face-centered cubic gold(100) on top of orthorhombic scandium(III) sulfide (001) by r2SCAN+rVV10 with HSE06 band edges (remark: this method failed a lab check: a barrier's change between two metals on one substrate) => electron barrier 0.32 eV, hole barrier 1.61 eV
H-phase Ti2AlN(0001) on top of cubic zinc aluminate (111) by r2SCAN+rVV10 with HSE06 band edges (remark: this method failed a lab check: a barrier's change between two metals on one substrate) => electron barrier 1.74 eV, hole barrier 4.30 eV
monolayer GaS on W(100) by r2SCAN+rVV10 with HSE06 band edges (remark: the sheet didn't stay whole; this method failed a lab check: a barrier's change between two contacts, against spectra) => electron barrier 1.659 eV, hole barrier 1.616 eV
cubic tantalum nitride (100) on top of rhombohedral cadmium cyanamide (11-20) by r2SCAN+rVV10 with HSE06 band edges (remark: this method failed a lab check: a barrier's change between two metals on one substrate) => electron barrier 1.62 eV, hole barrier 1.98 eV
face-centered cubic rhodium(110) on top of cubic beryllium sulfide (110) by r2SCAN+rVV10 with HSE06 band edges (remark: this method failed a lab check: a barrier's change between two metals on one substrate) => electron barrier 1.90 eV, hole barrier 2.18 eV
tantalum disilicide in contact with silicon(001), with interfacial C by r2SCAN with HSE06 band edges (remark: this method failed its lab check) => electron barrier 0.65 eV, hole barrier 0.47 eV
cubic niobium-tin(100) on top of cubic manganese selenide (100) by r2SCAN+rVV10 with HSE06 band edges (remark: this method failed a lab check: a barrier's change between two metals on one substrate) => electron barrier 0.93 eV, hole barrier 1.27 eV
titanium nitride (100) contact to 1L zirconium disulfide by r2SCAN+rVV10 with HSE06 band edges (remark: this method failed a lab check: a barrier's change between two contacts, against spectra) => electron barrier 0.288 eV, hole barrier 1.698 eV
cobalt distannide in contact with germanium(111) by r2SCAN with HSE06 band edges (remark: this method failed its lab check) => electron barrier 0.70 eV, hole barrier -0.05 eV
NbRh3 on Cd2SeTe(001) by r2SCAN with HSE06 band edges (remark: this method failed its lab check) => electron barrier 0.13 eV, hole barrier 0.97 eV
AlB2-type ThNi2(10-10) on top of rhombohedral RbNdSe2(10-11) by r2SCAN+rVV10 with HSE06 band edges (remark: this method failed a lab check: a barrier's change between two metals on one substrate; 4f levels left out) => electron barrier 0.52 eV, hole barrier 1.99 eV
VPt on O-terminated diamond(110) by r2SCAN with HSE06 band edges (remark: this method failed its lab check) => electron barrier 2.65 eV, hole barrier 2.65 eV